Simulation summary

## LaPtAuGa2 (P4/nmm, #129)
r2SCAN meta-GGA results
phonon energy ħω below which 50% of the resistivity ρ(77 K) arises: 6.6 meV

## Ba3Al5 (P6_3/mmc, #194)
r2SCAN meta-GGA results
phonon energy ħω below which 50% of the resistivity ρ(77 K) arises: 7.4 meV

## Ta3W (P4/mmm, #123)
PBEsol+SOC results
phonon energy ħω below which 50% of the resistivity ρ(77 K) arises: 15 meV

## BaLaRh4 (F-43m, #216)
r2SCAN meta-GGA results
phonon energy ħω below which 50% of the resistivity ρ(77 K) arises: 11 meV

## Pd5ZnS (P4/mmm, #123)
r2SCAN meta-GGA results
phonon energy ħω below which 50% of the resistivity ρ(77 K) arises: 9.2 meV

## Mg2Tl (P-62m, #189)
r2SCAN meta-GGA results
phonon energy ħω below which 50% of the resistivity ρ(77 K) arises: 5.9 meV

## SrBe13 (Fm-3c, #226)
r2SCAN meta-GGA results
phonon energy ħω below which 50% of the resistivity ρ(77 K) arises: 20 meV

## SrPtGe (P2_13, #198)
r2SCAN meta-GGA results
phonon energy ħω below which 50% of the resistivity ρ(77 K) arises: 9.7 meV

## CsGa7 (R-3m, #166)
r2SCAN meta-GGA results
phonon energy ħω below which 50% of the resistivity ρ(77 K) arises: 7.4 meV

## D022 TaGa3
r2SCAN meta-GGA results
phonon energy ħω below which 50% of the resistivity ρ(77 K) arises: 13 meV

## YbIrIn5 (P4/mmm)
r2SCAN meta-GGA results
phonon energy ħω below which 50% of the resistivity ρ(77 K) arises: 9.0 meV

## L11 PtCu (R-3m)
PBEsol+SOC results
phonon energy ħω below which 50% of the resistivity ρ(77 K) arises: 15 meV

## tetratin triphosphide (R-3m, #166)
PBEsol+SOC results
phonon energy ħω below which 50% of the resistivity ρ(77 K) arises: 12 meV

## TiW (Amm2, #38)
PBEsol+SOC results
phonon energy ħω below which 50% of the resistivity ρ(77 K) arises: 17 meV

## V3GeC (Cmcm)
r2SCAN meta-GGA results
phonon energy ħω below which 50% of the resistivity ρ(77 K) arises: 19 meV

## MnP-type platinum monogermanide (Pnma, #62)
PBEsol+SOC results
phonon energy ħω below which 50% of the resistivity ρ(77 K) arises: 9.4 meV

## NiPtCuGa (Pmmm, #47)
PBEsol+SOC results
phonon energy ħω below which 50% of the resistivity ρ(77 K) arises: 12 meV

## pyrite copper ditelluride
PBEsol+SOC results
phonon energy ħω below which 50% of the resistivity ρ(77 K) arises: 8.6 meV

## YNi2P2 (I4/mmm, #139)
r2SCAN meta-GGA results
phonon energy ħω below which 50% of the resistivity ρ(77 K) arises: 17 meV

## Y3HfN4 (Cmmm, #65)
PBEsol+SOC results
phonon energy ħω below which 50% of the resistivity ρ(77 K) arises: 18 meV

## NiIn2 (Fm-3m, #225)
r2SCAN meta-GGA results
phonon energy ħω below which 50% of the resistivity ρ(77 K) arises: 13 meV

## Ba2Zn (I4/mmm)
r2SCAN meta-GGA results
phonon energy ħω below which 50% of the resistivity ρ(77 K) arises: 7.8 meV

## Tb4MgIr (F-43m, #216)
r2SCAN meta-GGA results
phonon energy ħω below which 50% of the resistivity ρ(77 K) arises: 7.0 meV

## L12 Pt3In
PBEsol+SOC results
phonon energy ħω below which 50% of the resistivity ρ(77 K) arises: 11 meV

## V2Mo5 (C2/m, #12)
r2SCAN meta-GGA results
phonon energy ħω below which 50% of the resistivity ρ(77 K) arises: 24 meV

## MoPd2Au (P4/mmm)
PBEsol+SOC results
phonon energy ħω below which 50% of the resistivity ρ(77 K) arises: 12 meV

## ScHfN2 (P4/mmm, #123)
PBEsol+SOC results
phonon energy ħω below which 50% of the resistivity ρ(77 K) arises: 18 meV

## Sc2NiAg (P4/mmm, #123)
r2SCAN meta-GGA results
phonon energy ħω below which 50% of the resistivity ρ(77 K) arises: 8.4 meV

## TiTa3C4 (Pm-3m, #221)
r2SCAN meta-GGA results
phonon energy ħω below which 50% of the resistivity ρ(77 K) arises: 14 meV

## SrAu5 (P6/mmm, #191)
r2SCAN meta-GGA results
phonon energy ħω below which 50% of the resistivity ρ(77 K) arises: 5.2 meV

## HfTaN (P4/nmm, #129)
r2SCAN meta-GGA results
phonon energy ħω below which 50% of the resistivity ρ(77 K) arises: 13 meV

## GeSbTe3 (R3m)
PBEsol+SOC results
phonon energy ħω below which 50% of the resistivity ρ(77 K) arises: 7.7 meV